Calculated properties

compound; symmetry; system; theory; remark; result
ZrB2; -; film, in (10-11) orientation,, roughly 13 Å in thickness, outermost Zr sites occupied by Ta; v2-sregTM; -; DOS near EF (about ±0.2 eV) 0.161 states/eV per atom
Mg2CdZnS4; P3m1; neutral Mg self-interstitial, 48-atom host supercell; DFT-HSE06; -; "calculated largest energy gap near the Fermi level 1.916 eV; calculated energy gap between occupied and unoccupied states 1.916 eV"
NbGe2; P6_422; Nb-site W, 1 out of 9; r2SCAN+SOC; -; energy of substitution 1.61 eV
Cu2ZnSiS2Se2; C2; S-site Cl, 6.25% Cl-doped; DFT-HSE06; -; calculated energy gap between occupied and unoccupied states 0.000 eV
HfTa4Nb5; P4/mmm; (101) surface, 12.9 Å film; PET-OMAD-S (machine-learned potential); -; surface energy per unit area 2.38 J/m^2
UFe2Si2; I4/mmm; -; DFT (LDA); -; magnetic moment per atom 0.00 μB per atom
CrRu2; C2/m; (001) surface, 6.0 Å film; r2SCAN+SOC; doubtful; calculated bandgap energy 0.00 eV
Li2MnTeO6; C2; (100) surface, 4.7 Å film; DFT-PBEsol; -; calculated bandgap energy 0.15 eV
Ir2Rh (001) surface; I4_1/amd; 11.4 Å thick; DFT-HSE06; -; DOS near EF (about ±0.2 eV) 0.888 states/eV per atom
Ba2Cu2SSe2; C2/m; Pb substituting for Cu, 1 in 8; DFT-PBEsol; doubtful; "net spin magnetization integrated over the cell 0.333 μ_B; maximum atom-resolved spin moment 0.046 μ_B"
RbLi2SbBr6; R-3; -; DFT-PBEsol; -; E_form -1.36 eV atom⁻¹
PdSnS; Pca2_1; neutral antisite Sn on the Pd sublattice, vs. pure elements, 24 atoms/cell; PET-OMat-S (machine-learned potential); -; energy of formation 1.30 eV
Ti2TaMoS8; Imm2; neutral S vacancy defect (site 1 of 4), vs. pure elements, 24 atoms/cell; MACE-MPA-0 (machine-learned potential); doubtful: it includes the strain energy of another functional's geometry; energy of formation 2.63 eV
Ti2VPtN; Cmmm; -; DFT-PBEsol; doubtful: it relaxed to a cell whose proportions differ from the given one's by over 8%; average volume per atom 12.8 Å³/atom
MgPt8; I4/mmm; -; HISS; -; DOS near EF (about ±0.2 eV) 0.643 states/eV per atom
Pt4Cu5Ge (100) surface; P-1; 8.5 Å thick; DFT-r2SCAN; -; work function 4.90 eV
Ni5AlSeS; Cmcm; -; revTPSS; -; calculated bandgap energy 0.00 eV
La5PtZn4 (110) surface; P4/mmm; 7.8 Å thick; DFT-r2SCAN; -; work function 3.03 eV
Sr2CuS3; Immm; -; DFT-r2SCAN; -; average volume per atom 23.7 Å³/atom
BaCaZnP2; Cmc21; (100) surface, 6.3 Å film; DFT-HSE06; -; surface energy per unit area 0.91 J/m^2
CoCr2Se4 (110) surface; C2/m; 10.2 Å thick; DFT-PBEsol; doubtful; magnetic moment per atom 0.72 μB per atom
ilmenite NiTiO3; R-3; Sc substituting for Ni, 1 in 8; DFT-r2SCAN; not the ground state; "lattice parameter a 5.040 Å; c 13.83 Å; average distance from the dopant site to its 6 nearest neighbors 2.103 Å; relative change in volume per atom 1.401 %"
In5GaP4Sb2; Pm; In-site Al (site 1 of 5), 1 out of 10; DFT (LDA); doubtful: it includes the strain energy of another functional's geometry; energy of substitution -0.58 eV
SrCuInS3; Cmcm; S-site N (6-fold site), 1 out of 18; DFT-HSE06; doubtful: a hybrid seldom loses a moment, so this one has probably kept a false state from its start; "calculated largest energy gap near the Fermi level 1.298 eV; calculated energy gap between occupied and unoccupied states 0.000 eV; net spin magnetization integrated over the cell 0.000 μ_B; maximum atom-resolved spin moment 0.087 μ_B"
V2W5C2N5; P3m1; -; DFT-r2SCAN; -; E_form -0.53 eV atom⁻¹
chalcopyrite CuBS2; -; Cu-site Fe, 1 out of 8; DFT-PBEsol; -; energy of substitution 0.94 eV
Ir2PtCuAl8; P422; neutral Ir vacancy defect (next to 8 Al and 2 Pt), vs. pure elements, 24 atoms/cell; DFT-PBEsol; -; energy of formation 1.89 eV
WMo2AlN4 (11-20) surface; P3m1; 4.4 Å thick; DFT-PBEsol; doubtful: a missing or small moment may come from starting with too little spin, or none; DOS near EF (about ±0.2 eV) 0.283 states/eV per atom
Cd3Zn4O7; Cm; neutral Zn vacancy defect (site 3 of 4), 28-atom host supercell; DFT-PBEsol; doubtful: the moment doesn't fit the electron count, so bands are partly filled on this k-mesh; "net spin magnetization integrated over the cell 1.689 μ_B; maximum atom-resolved spin moment 0.298 μ_B"
Co2AlGe2; P-3m1; -; DFT-r2SCAN; -; average volume per atom 13.2 Å³/atom
Rh4Cu2B3; Amm2; -; DFT-HSE06; -; DOS near EF (about ±0.4 eV) 0.221 states/eV per atom
Y2PtZn3; Pmm2; Zn-site Al (next to 2 Pt and 1 Zn), 1 out of 24; DFT-r2SCAN; -; "lattice parameter a 3.603 Å; lattice constant b 4.390 Å; c 7.595 Å; average distance from the dopant site to its 3 nearest neighbors 2.521 Å; relative change in volume per atom 0.195 %"